r2SCAN meta-GGA gives cleavage on the (100) plane of NiSi2 in #225 (cubic fluorite, opposite faces terminated by Si and Ni respectively, layer spacing 1.35 Å at the cleavage plane) a cohesive stress at a rigid separation of 0.15 Å of 14.1 GPa, a cohesive stress at a rigid separation of 0.3 Å of 22.2 GPa, a cohesive stress at a rigid separation of 0.45 Å of 26.0 GPa, a cohesive stress at a rigid separation of 0.53 Å of 26.6 GPa, a cohesive stress at a rigid separation of 0.6 Å of 26.1 GPa and a cohesive stress at a rigid separation of 0.8 Å of 22.4 GPa.